DFT results

formula	space group	case	functional	remark	result
gaseous CoBr	-	name: cobalt monobromide	binary-encounter-Bethe (BEB) theory on Hartree-Fock orbitals with an ωB97M-V threshold	not checked against measurements; its ionization threshold is unsure; Hartree-Fock's electronic state may differ from DFT's	total electron impact ionisation cross-section at 70 eV 7.48 Å²; total electron impact ionisation cross-section at 100 eV 7.07 Å²; total electron impact ionisation cross-section at 200 eV 5.55 Å²; total electron impact ionisation cross-section at 500 eV 3.35 Å²; total electron impact ionisation cross-section at 1000 eV 2.08 Å²
α-cristobalite SiO2(101) slab terminated by 4.9 single Si–OH groups per nm² of surface	-	etch step (*O)3Si(SH) + HCl(g) → (*O)3SiCl + H2S(g) (HCl replacing SH), cell area 1.63 nm²	r²SCAN+rVV10	-	pre-reaction highest occupied energy level of the slab with respect to vacuum -7.30 eV; lowest unoccupied level of the slab relative to the vacuum level before reaction -1.63 eV; slab HOMO energy vs. vacuum after reaction, with any gas-phase product removed -8.12 eV; E_LUMO of the reacted slab (E_vac = 0, any gas product removed) -1.50 eV
ordered Hf0.5Zr0.5O2	Pc	oxygen-oxygen pair (O_i–O_i), polar orthorhombic phase, Hf and Zr in alternate (001) planes, charge -1, spin 1/2, about C1 symmetry, nucleus: Hf with 8 O at 2.03 to 2.31 Å, 4.31 Å from the atom with the most spin	PBEsol on HSE06 geometries	this charge is never the stable one	site spin magnetisation (Voronoi-cell integration) 0.019 electrons
gas-phase ion-pair formation e⁻ + GaMe2Ph → GaMe2⁺ + Ph⁻ + e⁻	-	-	B2GP-PLYP-D3(BJ)//ωB97X-D3(BJ)	not checked against measurements	thermochemical reaction threshold ΔE(0 K) 8.63 eV
2H-MoTe2	P63/mmc	As on Mo's site	HSE	a charge may not be stable; this method missed its lab check	lowest stable charge state q -2 e
aqueous Sn(OH)3-OSn(OH)3 + OH⁻ reaction (Sn–O cleavage, SnO2 cluster model)	-	no further explicit waters, etchant at 1 mol/L, hydrolysis	ωB97M-V/C-PCM//B3LYP-D4	this method missed its lab check; includes the metal's uptake of water; the metal may hold too few waters; with so few waters the separated reactants lie too high, so the etchant seems too reactive; forms with a further bridge, which can be much lower, were left out	Gibbs energy change ΔG for forming the prereaction complex from the separated reactants at 25 °C -164.6 kJ/mol; Gibbs free energy of activation for Sn–O bond cleavage at 25 °C relative to the separated reactants -52.6 kJ/mol; ΔG(separated reactants → product complex) at 25 °C -67.3 kJ/mol
amorphous Si3N4 with 4.3 NH2 and 4.3 NH per nm²	-	reaction [C2H3O2]* + Mo(PhEt)2 → [C2H3O2]Mo(PhEt)* + PhEt (Mo(PhEt)2 = bis(ethylbenzene)molybdenum) at a full inhibitor layer of acetic acid (bound by AcOH + NH2* → C2H3O2* + NH3; 4.3 per nm²), 1.16 nm² cell, gas at 10 Pa	transition-state theory on HSE06-D3(BJ)//r²SCAN+rVV10	not checked against measurements; crowded by its periodic images; from a constrained structure, not a true saddle; its edge-sharing tetrahedra may be unusually reactive; one patch of a glass that a learned potential made; the slab has a lower form; the top may be a constrained point on the way into the layer; with estimated vibrations	common logarithm of the net per-site reaction rate in s⁻¹ at 150 °C, competition from other reactions ignored -24.2; common logarithm of the net per-site reaction rate in s⁻¹ at 250 °C, competition from other reactions ignored -20.1; common logarithm of the net per-site reaction rate in s⁻¹ at 350 °C, competition from other reactions ignored -17.4
wurtzite GaN	P63mc	B on Ga's site next to a vacancy of Ga, net spin 2 μB at charge -1 and 1 μB at charge -2	DD-r²SCAN	-	(-/2-) CTL above the VBM 2.14 eV; (-/2-) CTL below the CBM 1.55 eV